DFT results

[Boltzmann equation in r²SCAN] zinc-blende GaAs (F-43m, cubic): share of the lattice thermal conductivity that is tunnelling between modes at 300 K by the Boltzmann equation in r2SCAN = 0.28 %, ratio of the best direction's lattice thermal conductivity to the worst's at 300 K by the Boltzmann equation in r2SCAN = 1.00, lattice thermal conductivity in its worst direction at 300 K by the Boltzmann equation in r2SCAN = 44.28 W/(m K), mean width of the phonons, as a share of their frequency, at 300 K by the Boltzmann equation in r2SCAN = 0.47 %, mean lattice thermal conductivity at 300 K by the Boltzmann equation in r2SCAN = 44.28 W/(m K), mean lattice thermal conductivity in r2SCAN at 300 K in grains of 20 nm = 7.31 W/(m K) [measured: thermal conductivity 0.44 W/(cm K) (zincblende, 300 K)]